## Co2Ni2GaHg3 (Fmmm)
PBEsol results
formation energy: 0.2 eV/atom

## Au₄BaPt₂ (I4/mmm)
MACE-MPA-0 (machine-learned potential) results
formation energy: -0.3 eV/atom

## Ba₃S₆SnSr₂ (C2)
r2SCAN results
formation energy: -2.1 eV/atom

## BaGaPd (P6̄m2)
r2SCAN results
formation energy: -0.6 eV/atom

## Mg2Si2PAs3 (C2)
LDA results
formation energy: -0.3 eV/atom

## ordered In₀.₅Ga₀.₅Y₂N₃ (Cm)
MS0 results
remark: doubtful: it includes the strain energy of another functional's geometry
formation energy: -1.1 eV/atom

## C₄N₄PtZn (P4₂/mcm)
HSE06 results
formation energy: 0.1 eV/atom

## CInTi₂ (R3m)
PBEsol results
formation energy: -0.7 eV/atom